| Compound | Space group | Method | Average volume per atom [Å³ per atom] |
|---|---|---|---|
| Sc₄SnBi | #74 | DFT-PBEsol | 23 |
| Sr4SiGeF16 | C2/m | PET-MAD-S 1.6 (machine-learned potential) | 14 |